First-principles data

Task: estimate the r²SCAN+rVV10 with HSE06 band edges result for H vacancy in PrErH2Cl4 (space group P-6m2) (site 1f at 2/3 1/3 0.5, in equilibrium with the phases into which the crystal would decompose) (remark: further charges may be stable).
Answer: defect formation energy at the valence band maximum (q = +1) -2.79 eV, defect formation energy at the valence band maximum (q = 0) 0.64 eV and defect formation energy at the valence band maximum (q = -1) 5.45 eV

Q: What does r²SCAN+rVV10 give for the (10-1) surface of In2Te5 (space group C2/m) (ending in half a plane of Te over Te and Te, from the bulk band edges)?
A: The ionisation energy is 5.06 eV.

Task: estimate the HSE result for the Li self-interstitial in Li3 Sb2 Sm1 (space group P-3m1) (remark: 4f levels left out).
Answer: (+/0) donor level above the valence band 0.07 eV and donor ionization energy (+/0) 0.00 eV

Task: estimate the r²SCAN with HSE06 band edges result for N on O's site in GaAl7O12 (space group R-3) (site 18f at 0.0 0.16 0.25, in the growth that favours it most).
Answer: midgap formation energy 2.40 eV

Q: What does r²SCAN give for the (0 1 0) monoclinic double perovskite Sr2InNbO6 surface (terminated by O over O)?
A: The surface energy is 1.41 J/m^2.

Task: estimate the r²SCAN result for the (0001) Ca2 Co12 P7 surface (space group P-6) (terminated by CaCo6P4 over CaCo6P3).
Answer: work function Φ 4.27 eV

Q: What does r²SCAN with HSE06 band edges give for a Ba-on-Ag antisite in Ag1 Ba1 S3 Sc1 (space group Pnma)?
A: The (+/0) donor level above the valence band is 1.84 eV and the donor ionization energy (+/0) is 0.04 eV.

Q: What does r²SCAN give for the (10-10) B1 Fe1 Nb1 surface (space group P-62m) (terminated by Fe over B1 Fe1 Nb1)?
A: The work function Φ is 4.09 eV.

Task: estimate the r²SCAN result for an isolated Cr impurity in γ-Mg17Al12 (remark: it replaces Mg).
Answer: solution energy referenced to the solute chemical potential at saturation 1.14 eV, ΔV -8.2 Å³ per solute atom and impurity magnetic moment 3.7 μ_B

Task: estimate the r²SCAN+rVV10 result for a neutral Te vacancy in Hg4ZnTe5 (space group R3m) (site 3a at 0 0 0.95, Te-rich) (remark: ends as Hg on Te's site beside a vacancy of Hg).
Answer: E_form 1.24 eV

Q: What does r²SCAN with HSE06 band edges give for the O vacancy in X1-Y2SiO5 (at (0.29, 0.07, 0.34) on a 4e lattice site)?
A: The 0–0 transition energy for electron capture starting from charge state +1 is 3.34 eV, the lattice relaxation energy for electron capture by the +1 charge state is 1.35 eV, the average vibrational quantum for electron capture by a centre of charge +1 is 63 meV, the Huang–Rhys factor (lower bound) for electron capture in the +1 charge state is 21.4, the classical barrier for electron capture by multiphonon emission at a center of charge +1 is 0.74 eV and the emission peak energy for radiative electron capture in charge state +1 is 2.00 eV.

Task: estimate the r²SCAN result for a random solid solution of ZnSn0.375Si0.625P2 (space group I-42d).
Answer: formation energy -0.34 eV per atom

Task: estimate the r²SCAN+rVV10 result for BaCu2SnSe4 (space group Ama2).
Answer: nearest-neighbour bond length d(Cu–Se) 2.42 angstrom, nearest-neighbour bond length d(Sn–Se) 2.55 angstrom and nearest-neighbour bond length d(Ba–Se) 3.32 angstrom

Task: estimate the r²SCAN result for the (1 0 1) Co1 Ge3 La1 surface (space group I4mm) (terminated by La over Ge and, on the other side, terminated by Ge over Ge and Co).
Answer: surface energy averaged over both terminations 1.25 J/m^2 and azimuthally averaged mean surface stress (tensile > 0) 1.6 N/m

Q: What does HSE give for the (2 0 -1) Ag2 O6 P1 V1 surface (space group C2/m) (terminated by Ag2O over 3 O, from the bulk band edges)?
A: The ionisation energy is 7.55 eV.

Task: estimate the r²SCAN+rVV10 result for the (10-11) surface of 1T-SiTe2 (space group P-3m1) (ending in Te over Si).
Answer: direction-averaged surface stress (tensile positive) 0.6 N/m

Task: estimate the r²SCAN with HSE06 band edges result for Al on the Si site in Ag4 Cd1 S7 Si2 (space group Cc) (4a (0.35, 0.33, 0.79)).
Answer: acceptor ionization energy (0/−) 0.18 eV and (0/−) acceptor level below the conduction band 2.20 eV

Task: estimate the HSE result for the (21-30) Al4 C4 Si1 surface (space group P63mc) (terminated by Al3C2 over Al2Si2C4, from the bulk band edges).
Answer: ionisation energy 4.97 eV

Task: estimate the r²SCAN+rVV10 with HSE06 band edges result for interstitial S in Ba2SeS (space group R-3m) (remark: further charges may be stable).
Answer: (2+/0) transition level above the valence band 0.34 eV, (2+/0) transition level below the conduction band 2.56 eV, (0/2−) transition level above the valence band 2.54 eV and (0/2−) transition level below the conduction band 0.37 eV

Task: estimate the r²SCAN+rVV10 result for the (0 0 1) Ag1 Au1 Cl4 surface (space group C2/c) (terminated by half a plane of Ag over Cl, from the bulk band edges).
Answer: electron affinity (EA) 6.17 eV

Task: estimate the HSE result for Sr on Ag's site in AgBi2Se3Cl (space group P21/m).
Answer: (+/0) donor level above the valence band 1.10 eV and donor ionization energy (+/0) 0.00 eV

Task: estimate the r²SCAN with HSE06 band edges result for the Sr self-interstitial in N3 Sr2 Ta1 (space group C2/c) (in the growth regime where the defect forms most readily) (remark: further charges may be stable).
Answer: defect formation energy at the valence band maximum (q = +2) -1.58 eV, defect formation energy at the valence band maximum (q = +1) 0.81 eV and defect formation energy at the valence band maximum (q = 0) 3.53 eV

Q: What does r²SCAN+rVV10 give for the (0 0 1) As1 In2 P1 surface (space group I-42d) (terminated by half a plane of In over AsP, from the bulk band edges)?
A: The electron affinity (EA) is 4.26 eV.

Q: What does r²SCAN give for the (01-12) K2 O8 Rb1 Tb1 V2 surface (space group P-3m1) (terminated by O over KO, from the bulk band edges) (remark: 4f levels left out)?
A: The electron affinity (EA) is 2.94 eV.

Task: estimate the r²SCAN with HSE06 band edges result for F on the O site in La3 O6 Y1 (space group Ia-3) (in the growth regime where the defect forms most readily) (remark: further charges may be stable).
Answer: midgap formation energy -1.51 eV

Task: estimate the r²SCAN result for the (10-10) Au1 Sm1 Sn1 surface (space group P63mc) (terminated by AuSn over 2 Sm).
Answer: work function Φ 4.48 eV

Q: What does HSE give for a Se-on-Zn antisite in zinc-blende ZnSe?
A: The (−/2−) double acceptor level above the valence band is 1.97 eV and the (−/2−) double acceptor level below the conduction band is 0.45 eV.

Task: estimate the HSE result for a random solid solution of Cu2ZnSi0.25Sn0.75S4 (space group Pmn21).
Answer: theoretical E_g 1.47 eV

Task: estimate the HSE result for the (0 0 1) As2 Se3 surface (space group C2/m) (terminated by As over Se, from the bulk band edges).
Answer: electron affinity (EA) 3.98 eV

Task: estimate the r²SCAN result for the (1 0 0) Ba1 Sn1 Sr1 surface (space group Pnma) (terminated by Ba over Sr, from the bulk band edges).
Answer: ionisation energy 1.97 eV

Task: estimate the RPA+ on r²SCAN's orbitals result for Si migration by the interstitial mechanism in Ga2O3 (β-phase, charge +4) (remark: In r2SCAN a form with the displaced host atom further from the guest, or the host further rearranged, lies up to 0.2 eV below the lowest compact form; this method missed its lab check).
Answer: migration energy E_m parallel to [0 0 1] 1.28 eV

Q: What does HSE give for the (1 0 0) rock-salt MnO surface (space group Fm-3m) (terminated by MnO over MnO, from the bulk band edges)?
A: The electron affinity (EA) is 1.81 eV.